Calculated properties

At the r2SCAN+rVV10 level, hexagonal Nb3MnSe8 (P-6m2) shows a 3d orbital population per Mn atom (occupied states) of 5.5, a centroid of the occupied Mn 3d PDOS (EF = 0) of -2.91 eV, a 4d orbital population per Nb atom (occupied states) of 4.1, a 4p orbital population per Se atom (occupied states) of 4.3 and a centroid of the occupied Se 4p PDOS (EF = 0) of -3.10 eV.

At the r2SCAN shifted to the HSE06 gap level, rhombohedral SnCu3Cs2F12 (R-3m) shows a direct optical absorption onset E_onset at 1 μm⁻¹ of 5.05 eV, a calculated excess of the optical onset over the energy gap of 0.39 eV, a direct optical absorption onset E_onset at 10 μm⁻¹ of 5.71 eV, an α_dir(589 nm) of 0.00 per μm and an ideal solar cell efficiency for a 0.5 μm thick absorber with direct absorption only of 0.0 %.

According to DFT (r2SCAN), hexagonal Bi2InZr6 (P-62m) has an incompressibility of 105 GPa.

According to r2SCAN+U, trigonal MnZn2Ac3O9 (P-3m1) has a density of states at the Fermi energy including spin-orbit interaction of 0.10 per eV per atom.

According to hybrid DFT (HSE06), cubic FeK3F6 (Fm-3m) has a calculated smallest direct gap of 5.42 eV.

According to DFT (r2SCAN), LaCo2Ru (R-3m) has a net spin moment of 0.0 μB/atom.

At the DFT (r2SCAN) level, Sr2Au4AlGe3 (P-4m2) shows a ρλ along the worst axis of 19.1 ×10⁻¹⁶ Ω m².

At the DFT (r2SCAN) level, orthorhombic Al3AgSr (Cmcm) shows a single-crystal elastic constant C44 of 38.1 GPa, a single-crystal elastic constant C55 of 51.3 GPa and a single-crystal elastic constant C66 of 42.8 GPa.

According to DFT (r2SCAN), hexagonal Al5Ba (P6/mmm) has a density of states at the Fermi level of 0.40 per eV per atom.

At the r2SCAN shifted to the HSE06 gap level, SrZr(AsO4)2 (C2/m) shows a direct optical absorption onset E_onset at 1 μm⁻¹ of 6.23 eV, a calculated excess of the optical onset over the energy gap of 0.83 eV, a direct optical absorption onset E_onset at 10 μm⁻¹ of 6.74 eV, an α_dir(589 nm) of 0.00 per μm and an ideal solar cell efficiency for a 0.5 μm thick absorber with direct absorption only of 0.0 %.

According to DFT (r2SCAN), monoclinic Al3Ga4Mo2 (C2/m) has a 4d orbital population per Mo atom (occupied states) of 5.7, a centroid of the occupied Mo 4d PDOS (EF = 0) of -2.67 eV, a 4s orbital population per Ga atom (occupied states) of 0.9, a centroid of the occupied Ga 4s PDOS (EF = 0) of -7.45 eV, a 4p orbital population per Ga atom (occupied states) of 2.2 and a centroid of the occupied Ga 4p PDOS (EF = 0) of -4.71 eV.

According to DFT (r2SCAN), triclinic SnPd8As2 (P-1) has a 4d orbital population per Pd atom (occupied states) of 9.3, a centroid of the occupied Pd 4d PDOS (EF = 0) of -2.92 eV, a 5s orbital population per Sn atom (occupied states) of 1.4, a centroid of the occupied Sn 5s PDOS (EF = 0) of -8.08 eV, a 5p orbital population per Sn atom (occupied states) of 2.5 and a centroid of the occupied Sn 5p PDOS (EF = 0) of -3.83 eV.

According to r2SCAN+rVV10, CsRbTiTe3 (C2/m) has a valence-band hole effective mass at an angle of 2° to the reciprocal axis c* of 1.2 mₑ, a hole effective mass at 2 degrees from the crystallographic a direction of 1.9 mₑ and a hole mass along the b-axis of 2.7 mₑ.

According to DFT (r2SCAN), ScNi9Ge2 (P4/mmm) has a volume scaling exponent of the magnetic moment of 1.96 and an incompressibility K of 194 GPa.

According to DFT (r2SCAN), tetragonal Rh9RuTi2 (P4/mmm) has a volume per atom of 14 A^3/atom.

At the DFT (r2SCAN) level, tetragonal Zn2AuPt (I4/mmm) shows a bare intraband plasma frequency ħω_p of 7.78 eV, a minimum Drude plasma frequency over polarization directions of 6.93 eV, a lowest plasmon energy ħω_pl of 15.09 eV, a quasi-static Q_LSPR (−ε1/ε2) at 633 nm of 1.1, a solar-weighted absorptance of an optically thick sample of 30 % and a visible light transmittance of a 10 nm film of 44 %.